| crystal | symmetry | system | experiment | theory | remark | surface energy [J/m2] |
|---|---|---|---|---|---|---|
| IrRh2Sn | I4/mmm | (100) surface, 5.9-Å-thick slab | - | PBEsol | - | 2.0 |
| Rb2SiF6 (rubidium fluosilicate) | Fm-3m | (110) surface, 12.2-Å-thick slab | - | SevenNet-l3i5 (machine-learned potential) | - | 0.2 |
| Fe2CoNi | Cm | (010) surface, 5.0-Å-thick slab | - | PBE | - | 2.3 |
| BaHCl (barium hydride chloride) | P4/nmm | (100) surface, 8.8-Å-thick slab | - | PBE | - | 0.4 |
| beta-silicon nitride | P63/m | (0001) surface, 5.9-Å-thick slab | Si3N4 (phase not stated): mean surface energy = 1.8 J/m² (powder, clean, not oxidised) | WC | doubtful: it includes the strain energy of another functional's geometry | 2.9 |
| AlH3 | R-3c | (11-20) surface, 9.0 Å film | - | revPBE+D3(BJ) | doubtful: it includes the strain energy of another functional's geometry | 0.8 |
| TiGeO4 | Cmmm | (010) surface, 13.0-Å-thick slab | - | rigid-ion Morse (force field) | - | 1.7 |
| WMoC | P21212 | (010) surface, 5.2-Å-thick slab | - | PET-OMat-S (machine-learned potential) | - | 3.0 |
| GaAl2As3 | Immm | (001) surface, 5.6 Å film | - | LDA | - | 1.1 |
| NbWB2 | Amm2 | (010) surface, 4.8 Å film | - | PBE | doubtful: it includes the strain energy of another functional's geometry | 3.9 |
| fcc copper | - | (001) surface, 5.4-Å-thick slab | Cu (fcc, Fm-3m): mean surface energy = 1.7 J/m² | PBEsol | - | 1.8 |
| HfNbCN | P4/mmm | (110) surface, 4.5-Å-thick slab | - | PET-OMat-S (machine-learned potential) | - | 1.3 |